Simulation summary

orthorhombic Ba₂Co₃O₅ in No. 71 by r2SCAN meta-GGA → volume per atom 13.8 Å³/atom
hexagonal C₂SiTi in No. 186 by r2SCAN meta-GGA → volume per atom 11.7 Å³/atom